V3SnN (Pm-3m, no. 221)
functional: HSE12s
density of states within about 0.2 eV of the Fermi level: 0.747 states/eV per atom
shear modulus (Hill average): 81.29 GPa
Young's modulus (Hill average): 217.7 GPa
elastic constant C11: 368.7 GPa
elastic constant C12: 154.0 GPa
elastic constant C44: 67.41 GPa

CsKSe (F-43m, no. 216)
functional: PET-OMat-S+D3(BJ) (machine-learned potential)
energy of formation: -1.1 eV per atom

PbMg2ZnSe4 (Pm)
functional: PBEsol
lowest optical phonon at the zone centre (negative if imaginary): 26.56 cm⁻¹
mean electronic relative permittivity: 7.180
long-wavelength refractive index (mean over directions): 2.680

Mg2Mn5STe6 (R3m)
functional: PET-OMat-S (machine-learned potential)
remark: not the ground state
lowest optical phonon at the zone centre (negative if imaginary): 17.37 cm⁻¹

ScPbO2Cl (I4mm, no. 107)
functional: MVS
remark: doubtful
hole mass (harmonic mean over directions): 2.200 m_e

YRhTe (F-43m, no. 216), (111) in-plane biaxial strain of -2.4%
functional: HSE06
theoretical band gap: 0.9 eV

InGa2P2Sb (Cm, no. 8)
functional: AM05
density of states within about 0.4 eV of the Fermi level: 0.069 states/eV per atom

YPt2Cu (P4/mmm)
functional: HISS
lowest optical phonon at the zone centre (negative if imaginary): 103.3 cm⁻¹

MgCd2Zn2S5 (Imm2, no. 44), (001) in-plane biaxial strain of -1%
functional: PET-OMat-S (machine-learned potential)
lowest optical phonon at the zone centre (negative if imaginary): 42.82 cm⁻¹

ScNi2Si2 (I4/mmm)
functional: PBEsol+DMFT
largest lasting moment of a d shell in the paramagnet: 0.075 μB
largest instantaneous moment of a d shell: 0.970 μB
mass enhancement of the quasiparticles: 1.146

TaRuIrCo (Pmmm)
functional: PBEsol
density of states within about 0.2 eV of the Fermi level: 0.855 states/eV per atom
mean Fermi velocity: 3.963 10⁵ m/s

NbVRh4Sn2 (Cmmm)
functional: LDA
remark: not the ground state
net moment: 0.2 μB per atom